Calculated properties

Calculations on P-4m2 Si₃Ge with 1.9×10²⁰ As atoms/cm³ occupying 0.521% of the Si positions (long-range-ordered alloy, q = 0 dopant with periodic images, nearest neighbors 2 Si and 2 Ge, r2SCAN lattice of the undoped host, site point group mm2) with DFT-r2SCAN (remark: not checked against measurements; another form is close in energy, and other methods may prefer it) yield a mean nearest-neighbor distance of As of 2.455 Å, a shortest nearest-neighbor distance of As of 2.425 Å, a longest nearest-neighbor distance of As of 2.485 Å, a displacement of As from the lattice site of 0.00 Å and a mean nearest-neighbor distance of the replaced atom in the undoped host of 2.379 Å.